First-principles data

The recoil ejection of Mg from the surface of initially bare MgO(100), then modified (O replaced by 2 F: 11.4 per nm²) (kick along the outward normal to the Mg atom, which has 5 Mg-F bonds to the surface and lies 0.45 Å below the highest atom, 1.41 nm² cell at 0 K) was studied in r2SCAN molecular dynamics (remark: not checked against measurements; from the kinematics of one elastic head-on hit from behind, so not a sputtering threshold), where its minimum He ion energy to give the threshold recoil equals 31.9 eV, its minimum Ne ion energy to give the threshold recoil equals 15.6 eV, its minimum Ar ion energy to give the threshold recoil equals 16.5 eV, its minimum Kr ion energy to give the threshold recoil equals 22.2 eV, its minimum Xe ion energy to give the threshold recoil equals 29.4 eV and its minimum electron energy to give the threshold recoil equals 150 keV.
Within r2SCAN molecular dynamics, the recoil ejection of H from the surface of H-terminated Si(111) (one H per surface Si) after addition of 0.9 HF per nm² (T = 0 K, cell area A = 1.15 nm², outward recoil ⊥ surface, H bound to 1 surface Si, height −0.69 Å relative to the topmost atom) (remark: this method missed its lab check on differences between elements' cohesive energies; from the kinematics of one elastic head-on hit from behind, so not a sputtering threshold) is found to have a minimum He ion energy to give the threshold recoil of 5.53 eV, a minimum Ne ion energy to give the threshold recoil of 19.6 eV, a minimum Ar ion energy to give the threshold recoil of 37.0 eV, a minimum Kr ion energy to give the threshold recoil of 75.6 eV, a minimum Xe ion energy to give the threshold recoil of 117 eV and a minimum electron energy to give the threshold recoil of 1.63 keV.